Computed values

Crystal	Space group	Method	Result
MnFeRuO6	Pmn21	r2SCAN+U	enthalpy of formation -1.52 eV atom⁻¹
In5Si2	P-3m1	r2SCAN meta-GGA	D_calc 5.62 g/cm^3; energy above the convex hull of competing phases 231 meV atom⁻¹; cohesive energy E_c 2.82 eV atom⁻¹; DOS at E_F 0.42 per eV per atom
AgZnBSe3	Cc	r2SCAN+rVV10	enthalpy of formation -0.34 eV atom⁻¹
InRuO4	Pnc2	r2SCAN meta-GGA	maximum on-site magnetic moment 1.39 μB; magnetic polarization J 0.00 T; energy of the lowest non-ferromagnetic order relative to the ferromagnetic state -122 meV per magnetic atom